First-principles data

Be4TeSe3 in P-43m by PBEsol -> formation energy -0.66 eV per atom